{"compound": "rhombohedral LaAlO3", "space_group": "R-3c", "system": "In substituting for Al, 1 in 8", "method": "HSE", "remark": "doubtful: it includes the strain energy of another functional's geometry", "substitution energy [eV]": 5.4}
{"compound": "N2 Ta1 Y1", "space_group": "P63/mmc", "system": "Lu-on-Y substitution (LuY), 1 of 8 replaced", "method": "r²SCAN", "substitution energy [eV]": -0.3}
{"compound": "As3 Ga4 Sb1", "space_group": "Pmm2", "system": "Ge-on-As substitution (GeAs) (site 1 of 2), 1 of 12 replaced", "method": "r2SCAN+D3(BJ)-ATM", "remark": "doubtful", "substitution energy [eV]": 1.1}
{"compound": "Co1 Ge2 Hf1", "space_group": "P4/nmm", "system": "Sc-on-Hf substitution (ScHf), 1 of 8 replaced", "method": "PET-OMat-S (machine-learned potential)", "substitution energy [eV]": -0.1}
{"compound": "Bi2 Ge1 Te4", "space_group": "R-3m", "system": "Sc-on-Ge substitution (ScGe), 1 of 4 replaced", "method": "PET-OMat-S (machine-learned potential)", "remark": "doubtful: it includes the strain energy of another functional's geometry", "substitution energy [eV]": -2.4}
{"compound": "TaMoTe4", "system": "I substituting for Te (site 2 of 4) in a sheet, 1 in 24", "method": "PET-OMat-S (machine-learned potential)", "substitution energy [eV]": 0.0}
{"compound": "AgAlTe2", "space_group": "I-42d", "system": "Ga substituting for Al, 1 in 8", "method": "r²SCAN", "substitution energy [eV]": 0.4}
{"compound": "In3Al2P3Sb2", "space_group": "Cm", "system": "N substituting for P (site 3 of 3), 1 in 9", "method": "HSE", "remark": "doubtful: it includes the strain energy of another functional's geometry", "substitution energy [eV]": 1.0}
{"compound": "Zr3Ga5", "space_group": "Cmcm", "system": "Ti substituting for Zr (9-fold site), 1 in 12", "method": "vdW-DF2", "substitution energy [eV]": 0.4}
{"compound": "Hf2 In1 N1", "space_group": "R-3m", "system": "S-on-N substitution (SN), 1 of 7 replaced", "method": "r²SCAN", "remark": "doubtful", "substitution energy [eV]": 1.9}
{"compound": "Al1 Cu2 Ti1", "space_group": "Fm-3m", "system": "As-on-Al substitution (AsAl), 1 of 8 replaced", "method": "GGA-PBEsol", "substitution energy [eV]": 1.4}
{"compound": "B1 Ga2 Ru2 Y1", "space_group": "P4/mmm", "system": "Au-on-Ru substitution (AuRu), 1 of 8 replaced", "method": "GGA-PBEsol", "substitution energy [eV]": 1.6}
{"compound": "Al2 Ga1 In1 P4", "space_group": "P2221", "system": "Se-on-P substitution (SeP) (next to 4 Al), 1 of 16 replaced", "method": "vdW-DF2", "remark": "doubtful: it includes the strain energy of another functional's geometry", "substitution energy [eV]": 1.0}
{"compound": "CrFeNi14", "space_group": "P4/mmm", "system": "Au substituting for Ni (site 1 of 5), 1 in 28", "method": "r²SCAN", "substitution energy [eV]": 0.5}
{"compound": "BaCaZnBi2", "space_group": "Cmc21", "system": "Ge substituting for Bi (8-fold site), 1 in 12", "method": "GGA-PBEsol", "substitution energy [eV]": 0.7}
{"compound": "cubic CsK2Sb", "system": "Rb-on-Cs substitution (RbCs), 1 of 8 replaced", "method": "HSE", "substitution energy [eV]": 0.0}
{"compound": "monoclinic ZrO2", "space_group": "P21/c", "system": "Ru-on-Zr substitution (RuZr), 1 of 8 replaced", "method": "MACE-MPA-0+D3(BJ) (machine-learned potential)", "substitution energy [eV]": 8.6}
{"compound": "Ag4Zn", "space_group": "C2/m", "system": "In substituting for Zn, 1 in 7", "method": "GGA-PBEsol", "substitution energy [eV]": 0.0}
{"compound": "Al1 Ca4 Sn3", "space_group": "C2/c", "system": "Na-on-Ca substitution (NaCa), 1 of 16 replaced", "method": "HSE", "remark": "doubtful", "substitution energy [eV]": 0.9}
{"compound": "wolframite-type ScTaO4", "space_group": "P2/c", "system": "Hf substituting for Ta, 1 in 4", "method": "GGA-PBEsol", "substitution energy [eV]": 1.3}
{"compound": "Ga2AlPAs2", "space_group": "Cm", "system": "Sb substituting for As, 1 in 10", "method": "HSE", "remark": "doubtful: it includes the strain energy of another functional's geometry", "substitution energy [eV]": 0.8}
{"compound": "Co7 V1", "space_group": "P-6m2", "system": "Fe-on-Co substitution (Fe_Co) (site 2 of 3), 1 of 21 replaced", "method": "r²SCAN", "remark": "doubtful", "substitution energy [eV]": 0.1}
{"compound": "1T-TiS2", "system": "Si-on-S substitution (SiS), 1 of 18 replaced", "method": "HSE", "remark": "doubtful: it includes the strain energy of another functional's geometry", "substitution energy [eV]": 4.3}
{"compound": "Al4 Co2 Ir1 Ni1", "space_group": "R-3m", "system": "Ge-on-Al substitution (GeAl) (next to 6 Al, 4 Co, 3 Ir and 1 Ni), 1 of 16 replaced", "method": "SOGGA", "remark": "doubtful: it includes the strain energy of another functional's geometry", "substitution energy [eV]": 0.9}
{"compound": "Sc3In2AlN6", "space_group": "P-3m1", "system": "P substituting for N (site 3 of 3), 1 in 18", "method": "LDA", "remark": "doubtful: it includes the strain energy of another functional's geometry", "substitution energy [eV]": 3.5}
{"compound": "L12 Pd3Sn", "system": "Pb-on-Sn substitution (PbSn), 1 of 8 replaced", "method": "N12", "substitution energy [eV]": 1.1}
{"compound": "Ga1 In4 P3 Sb2", "space_group": "F222", "system": "Sn-on-Sb substitution (SnSb), 1 of 6 replaced", "method": "PET-OMat-S (machine-learned potential)", "substitution energy [eV]": 0.5}
{"compound": "Sc4InGaN2", "space_group": "P-6m2", "system": "Se substituting for N, 1 in 8", "method": "MACE-MPA-0 (machine-learned potential)", "substitution energy [eV]": 2.3}
{"compound": "Mo1 P4 Ta1 W2", "space_group": "P3m1", "system": "Hf-on-W substitution (HfW) (site 1 of 2), 1 of 8 replaced", "method": "BEEF-vdW", "remark": "doubtful: it includes the strain energy of another functional's geometry", "substitution energy [eV]": -1.7}
{"compound": "In4Sb3Se", "space_group": "I-42m", "system": "Bi substituting for Sb (site 2 of 2), 1 in 12", "method": "r2SCAN+rVV10+SOC", "remark": "doubtful: it includes the strain energy of another functional's geometry", "substitution energy [eV]": 0.4}
{"compound": "B8 MgTe", "system": "Rh-on-Mg substitution (RhMg), 1 of 18 replaced", "method": "r²SCAN", "substitution energy [eV]": 2.4}
{"compound": "Al1 Pd2 Zr3", "space_group": "P4/mmm", "system": "Y-on-Zr substitution (YZr) (next to 4 Al, 4 Pd and 4 Zr), 1 of 12 replaced", "method": "rev-vdW-DF2", "remark": "doubtful: it includes the strain energy of another functional's geometry", "substitution energy [eV]": 0.2}